First-principles data

[r2SCAN meta-GGA] CrRh6In5 (Cmmm): electric field gradient Vzz at Cr = 1.28 ×10²¹ V/m², Cr-site field-gradient asymmetry parameter = 0.30, magnitude of the Cr quadrupole coupling constant = 4.64 MHz, Cr NQR frequency ν_NQR (highest line) = 2.36 MHz
[r2SCAN meta-GGA] Ca4MgPd5 (P4/mmm): absorption cross section per unit volume of a small sphere in water from 400 to 700 nm = 38 μm²/μm³, absorption cross section per unit volume of a small sphere in water from 700 to 1350 nm = 4.2 μm²/μm³
[r2SCAN meta-GGA] Hf2Cr3Mn (C2/m): enthalpy of formation = 0.01 eV/atom
[r2SCAN meta-GGA] CoRh₃Ga₄ (P4/mmm, #123): Js = 0.12 T, spin polarisation at the Fermi level = 31 %
[r2SCAN shifted to the HSE06 gap] KMgPO₄ (P2₁/c, #14): n∞ = 1.51, ε_inf = 2.28, RI at 589 nm = 1.52, optical birefringence (λ → ∞) = 0.008, birefringence value (Δn) at λ = 589 nm = 0.008, Vd = 79
[r2SCAN + spin-orbit coupling] SrSnS₂ (Cm, #8): spin splitting of the valence band = 45 meV, valence-band spin-splitting coefficient α = 1.3 eV Å, conduction band spin-splitting energy = 55 meV, conduction band spin splitting parameter αc = 1.4 eV Å
[r2SCAN+rVV10] Rb₂BiHBr₆ (Cm, #8): VBM-referenced center of mass of the occupied H 1s partial DOS = -5.51 eV, n(Br 4p) per atom summed over filled states = 5.5, VBM-referenced center of mass of the occupied Br 4p partial DOS = -1.49 eV
[r2SCAN meta-GGA] Ag6Ge2O7 (P21): bulk modulus K = 68 GPa
[r2SCAN meta-GGA] Gd₂Al (Pnma, #62): electric field gradient Vzz at Al = 0.45 ×10²¹ V/m², Al-site field-gradient asymmetry parameter = 0.64, magnitude of the Al quadrupole coupling constant = 1.58 MHz, Al NQR frequency ν_NQR (highest line) = 0.444 MHz
[HSE06 hybrid DFT] HgGa₂O₄ (Fd3̄m, #227): calculated minimum direct energy gap = 2.20 eV, calculated band gap including spin-orbit coupling = 2.12 eV, calculated minimum vertical band gap in the presence of SOC = 2.12 eV
[r2SCAN meta-GGA] Sc₃MgS (Pm3̄m, #221): ε″ (interband, 3 eV) = 5.9, ε″ (interband, 5 eV) = 6.7
[r2SCAN meta-GGA] TiMoP₂ (P3̄m1, #164): elastic modulus c11 = 265 GPa, elastic modulus c12 = 80.1 GPa, elastic modulus c13 = 153 GPa, elastic modulus c33 = 365 GPa, elastic modulus c44 = 202 GPa, elastic modulus c14 = 0.5 GPa
[r2SCAN meta-GGA] Zr₂TiRu₅B₂ (P4/mbm, #127): absorption cross section per unit volume of a small sphere in water from 400 to 700 nm = 7.1 μm²/μm³, absorption cross section per unit volume of a small sphere in water from 700 to 1350 nm = 4.2 μm²/μm³
[r2SCAN + spin-orbit coupling] NaGaF₄ (Pbcn, #60): spin splitting of the valence band = 0.00 meV, valence-band spin-splitting coefficient α = 0.00 eV Å, conduction band spin-splitting energy = 0.00 meV, conduction band spin splitting parameter αc = 0.00 eV Å
[r2SCAN meta-GGA] CuAu₆Zn₂ (P4₂/mnm, #136): Drude plasma energy ħΩ_p = 7.47 eV, root mean square (RMS) electron velocity on the Fermi surface = 11.0 ×10⁵ m/s, bulk resistivity × electron mean free path = 10.2 ×10⁻¹⁶ Ω m², lowest free-carrier plasma energy = 7.15 eV, max. plasma freq. = 8.09 eV, ρ × λ (best axis) = 9.03 ×10⁻¹⁶ Ω m²
[r2SCAN + spin-orbit coupling] Ba6Lu2Mo3O18 (R-3m): spin splitting of the valence band = 0.00 meV, valence-band spin-splitting coefficient α = 0.00 eV Å, conduction band spin-splitting energy = 0.00 meV, conduction band spin splitting parameter αc = 0.00 eV Å